First-principles data

## tetragonal CoRhAl$_2$ [P4/mmm], (1 1 0) surface plane, 6.2 Å thick
optB88-vdW results
DOS within ~0.2 eV of E$_F$: 0.632 states/eV per atom
spin polarisation of the electronic states near the Fermi level: -7.03 %
max. atomic spin moment m$_s$: 0.155 μ_B

## orthorhombic ZrTiSi$_4$ [Amm2]
PBEsol results
DOS within ~0.2 eV of E$_F$: 0.235 states/eV per atom

## hexagonal TaPbSe$_2$ [P-6m2], (11-20) surface plane, 5.1 Å thick
PBEsol results
DOS within ~0.2 eV of E$_F$: 0.570 states/eV per atom

## CsCl-type RuSi [Pm-3m], (1 1 0) surface plane, 10.2 Å thick
r²SCAN results
DOS within ~0.2 eV of E$_F$: 0.343 states/eV per atom

## orthorhombic CoNiGeSi [Pmc2$_1$], (0 1 0) surface plane, 11.6 Å thick
PBEsol results
DOS within ~0.2 eV of E$_F$: 0.371 states/eV per atom

## orthorhombic NbW$_2$Mo [Cmm2], (0 1 0) surface plane, 4.5 Å thick
PBEsol results
DOS within ~0.2 eV of E$_F$: 0.887 states/eV per atom

## RbC8 [P6/mmm], (10-10) surface, 4.3 Å film
PW91 results
DOS within ~0.2 eV of E$_F$: 0.201 states/eV per atom

## pyrite-type NiS2 [Pa-3], (110) surface, 7.8 Å film
revPBE results
DOS within ~0.2 eV of E$_F$: 0.694 states/eV per atom

## NbWMo, (010) film, thickness t ≈ 9 Å (ordered-cell indices), Si substitution at the outermost Mo sites
revPBE results
DOS within ~0.2 eV of E$_F$: 0.778 states/eV per atom

## monoclinic PdNiSi$_2$ [P2$_1$/m]
PBE results
DOS within ~0.2 eV of E$_F$: 0.310 states/eV per atom

## FeCo2, (0001) film, about 12 Å thick ({111} on the underlying cubic axes), with Pt for the outermost Co
PBE results
DOS within ~0.2 eV of E$_F$: 0.804 states/eV per atom
spin polarisation of the electronic states near the Fermi level: -56.77 %
max. atomic spin moment m$_s$: 2.725 μ_B

## cubic CoFe [Pm-3m], (1 1 0) surface plane, 7.9 Å thick
PBEsol results
DOS within ~0.2 eV of E$_F$: 0.694 states/eV per atom
spin polarisation of the electronic states near the Fermi level: -57.34 %
max. atomic spin moment m$_s$: 2.827 μ_B

## monoclinic MoCrSi$_2$ [P2$_1$], (0 0 1) surface plane, 9.4 Å thick
PBEsol results
remark: doubtful
DOS within ~0.2 eV of E$_F$: 0.771 states/eV per atom

## cubic CaLaCd$_2$ [Fm-3m], (1 1 0) surface plane, 8.1 Å thick
r²SCAN results
DOS within ~0.2 eV of E$_F$: 0.933 states/eV per atom

## orthorhombic CaBi$_2$ [Cmcm], (0 0 1) surface plane, 11.3 Å thick
revPBE+D3(BJ) results
DOS within ~0.2 eV of E$_F$: 0.598 states/eV per atom

## rhombohedral PtCoSi$_4$ [R-3m]
PBE results
DOS within ~0.2 eV of E$_F$: 0.188 states/eV per atom

## monoclinic Li$_9$Al$_4$ [C2/m], (0 0 1) surface plane, 15.5 Å thick
PBEsol results
DOS within ~0.2 eV of E$_F$: 0.271 states/eV per atom

## Bi2Te3-type In$_2$Te$_3$, sheet, layer count 3
PBE+D4 results
DOS within ~0.2 eV of E$_F$: 0.333 states/eV per atom

## orthorhombic PdSi [Pmmn], (0 0 1) surface plane, 10.0 Å thick
WC results
DOS within ~0.2 eV of E$_F$: 0.216 states/eV per atom

## C54 TiSi$_2$, (0 1 0) surface plane, 8.2 Å thick
LDA results
DOS within ~0.2 eV of E$_F$: 0.545 states/eV per atom

## orthorhombic PdPtSi$_2$ [Pmn2$_1$]
revPBE results
DOS within ~0.2 eV of E$_F$: 0.273 states/eV per atom

## cubic YCu$_2$Er [Fm-3m], (1 1 0) surface plane, 4.8 Å thick
PBEsol results
DOS within ~0.2 eV of E$_F$: 2.198 states/eV per atom
spin polarisation of the electronic states near the Fermi level: -58.46 %
max. atomic spin moment m$_s$: 2.400 μ_B

## orthorhombic NiSi [Pmmn], (1 1 0) surface plane, 4.4 Å thick
r²SCAN results
remark: doubtful
DOS within ~0.2 eV of E$_F$: 0.325 states/eV per atom

## trigonal AgInSn [P3m1], (11-20) surface plane, 6.7 Å thick
LDA results
remark: doubtful
DOS within ~0.2 eV of E$_F$: 0.324 states/eV per atom